Ga7N4P3 (R3m) was studied in PET-OMAD-S (machine-learned potential), where its elastic constant C44 equals 50.80 GPa.

Within PET-OMat-S (machine-learned potential), Gd2Au2GaBi (P-6m2) is found to have an elastic constant C44 of 31.80 GPa.